When Rb<sub>3</sub>Cl<sub>2</sub>Br (P-3m1, no. 164) is calculated with GGA-PBEsol, the heat of formation is -1.95 eV per atom.

We ran r2SCAN+D3(BJ)-ATM on calcium magnesium carbide (CaMgC<sub>3</sub>) (Pmn2<sub>1</sub>, no. 31) and found that its heat of formation is -0.13 eV per atom.

We ran HSEsol on intermetallic Li<sub>3</sub>Sn (Fm-3m, no. 225) (at 3 GPa) and found that its DOS near E<sub>F</sub> (about ±0.2 eV) is 0.259 states/eV per atom and its average Fermi velocity is 9.930 10⁵ m/s.

We ran HISS+SOC on Ga5Al2SbAs6 (R3m) (+3% uniaxial strain along [11-20]) and found that its theoretical E<sub>g</sub> is 0.62 eV.

When Li<sub>5</sub>PS (P4/mmm, no. 123) (ε_[001] = -0.8%, uniaxial) is calculated with LDA, the theoretical E<sub>g</sub> is 1.39 eV.

We ran HSE on palladium lead fluoride (PdPbF<sub>6</sub>) (R-3, no. 148) (remark: doubtful: it relaxed to a cell whose proportions differ from the given one's by over 8%) and found that its theoretical E<sub>g</sub> is 3.65 eV.

We ran PBE0 on SrWO4 (P2/c) and found that its theoretical E<sub>g</sub> is 5.44 eV.

We ran GGA-PBEsol on barium zirconium nitride (BaZrN<sub>2</sub>) (P4/nmm, no. 129) and found that its heat of formation is -1.45 eV per atom.

When Hf<sub>3</sub>ZrB<sub>2</sub>S<sub>2</sub> (P3m1, no. 156) is calculated with GGA-PBEsol, the bulk modulus B<sub>0</sub> is 159 GPa.

When Cu<sub>3</sub>TaS<sub>2</sub>Te<sub>2</sub> (Cmm2, no. 35) is calculated with r²SCAN, the atomic volume is 23.6 Å^3/atom.

We ran HSEsol on calcium magnesium germanide (CaMgGe) (F-43m, no. 216) and found that its theoretical E<sub>g</sub> (direct) is 1.688 eV.

When intermetallic Ti<sub>6</sub>PdAu (Pm-3, no. 200) is calculated with optPBE-vdW, the atomic volume is 16.5 Å^3/atom.

We ran GGA-PBEsol on MgZn<sub>3</sub>TeSe<sub>3</sub> (Pm, no. 6) (fixed CdZn<sub>3</sub>TeSe<sub>3</sub> cell) and found that its theoretical E<sub>g</sub> (direct) is 1.070 eV.

When lanthanum silver fluoride (La<sub>2</sub>AgF<sub>8</sub>) (C2/m, no. 12) is calculated with mBEEF (remark: doubtful: it includes the strain energy of another functional's geometry), the heat of formation is -3.53 eV per atom.

When rubidium ruthenium oxide (Rb<sub>4</sub>RuO<sub>4</sub>) (C2/m, no. 12) ([100], [010] shear strain component = +2.25%) is calculated with HSE, the magnetic moment per atom is 0.22 μB/atom.

When strontium palladium copper nitride (Sr<sub>2</sub>PdCuN) (P4/mmm, no. 123) is calculated with GGA-PBEsol, the resistivity–mean free path product in the basal plane is 59.39 10⁻¹⁶ Ω m², the c-axis resistivity scaling figure of merit (ρ<sub>0λ</sub>) is 25.87 10⁻¹⁶ Ω m², the polycrystalline Poisson's ratio ν (Hill average) is 0.271, the polycrystalline longitudinal sound velocity is 4.474 km s⁻¹, the transverse wave speed c<sub>T</sub> in a polycrystalline solid is 2.506 km s⁻¹ and the Debye temperature Θ<sub>D</sub> from the average sound velocity is 305.4 K.

We ran BEEF-vdW on In<sub>4</sub>AlP<sub>2</sub>Sb<sub>3</sub> (R3m, no. 160) and found that its heat of formation is -0.13 eV per atom.

When intermetallic Cd<sub>3</sub>Cu (Pmm2, no. 25) (fixed Ag<sub>3</sub>Cu cell) is calculated with r²SCAN, the mean nearest-neighbour (NN) spacing is 2.775 Å and the average nearest-neighbor distance at the 12-coordinate Cd site is 2.830 Å.

When tantalum nickel silicide (TaNi<sub>2</sub>Si<sub>2</sub>) (I4/mmm, no. 139) is calculated with r²SCAN, the DOS near E<sub>F</sub> (about ±0.2 eV) is 0.449 states/eV per atom.

When YPSe<sub>4</sub> (P-1, no. 2) is calculated with r2SCAN+D3(BJ), the theoretical E<sub>g</sub> is 1.49 eV.

We ran r²SCAN on pyrite-type GeN<sub>2</sub> (+1.5% (001) biaxial strain) and found that its elastic strain energy is 7.036 meV atom⁻¹ and its mean in-plane stress σ<sub>∥</sub> (positive = tensile) is 8.473 GPa.

We ran MGGAC on cesium barium manganese bromide (Cs<sub>2</sub>BaMnBr<sub>6</sub>) (P-3m1, no. 164) (fixed Cs<sub>2</sub>SrMnBr<sub>6</sub> cell) and found that its magnetic moment per atom is 0.50 μB/atom.

We ran LDA (VWN) on CoCu2Sn2 (P3m1) (at 16 GPa) and found that its DOS near E<sub>F</sub> (about ±0.2 eV) is 0.376 states/eV per atom.

We ran PET-OMAD-S (machine-learned potential) on barium yttrium oxide (BaY<sub>2</sub>O<sub>4</sub>) (Fd-3m, no. 227) (+1.5% (110) biaxial strain) and found that its elastic strain energy is 2.874 meV atom⁻¹ and its mean in-plane stress σ<sub>∥</sub> (positive = tensile) is 2.187 GPa.